Calculated properties

Crystal  Space group  Method  max. long-lived d moment (PM state) [μB]  max. instantaneous d moment [μB]  Ratio of the quasiparticle effective mass to the band mass
tetragonal Cu3RuTi4  P4mm, tetragonal  PBEsol+DMFT  0.192  1.678  1.161